{"compound": "Th-Ni-Ir compound ThNi3Ir2", "space_group": "Cmmm, #65", "method": "r2SCAN meta-GGA", "V/N [Å³/atom]": 15.2}
{"compound": "Sr2Hf2Ta2O11", "space_group": "C2/c", "method": "HSE06 hybrid DFT", "V/N [Å³/atom]": 12.6}
{"compound": "Ca-Pt-Bi compound CaPt4Bi", "space_group": "F-43m, #216", "method": "r2SCAN meta-GGA", "V/N [Å³/atom]": 18.8}
{"compound": "Zr3Co9CuSi6", "space_group": "P6/mmm", "system": "no spin", "method": "r2SCAN meta-GGA", "V/N [Å³/atom]": 12.3}